First-principles data

[r2SCAN+rVV10 shifted to the HSE06 gap] C4H2ClF6N3O (P-1, no. 2): refractive index n at 46° from [100] (λ = 589 nm) = 1.44, n(589 nm) at 8° from the b axis = 1.64, 589 nm refractive index for polarization 39° off the c-axis = 1.88